Simulation summary

Q: What does optB88-vdW//rev-vdW-DF2 give for the Al(CH3)3F* fragmentation step giving Al(CH3)2F* + CH3* on an Mo(111) slab (remark: the same calculation in rev-vdW-DF2 missed its lab check; no saddle, as the path falls straight to the products)?
A: The energy of the proposed path's top above the adsorbed reactant is 0.20 eV.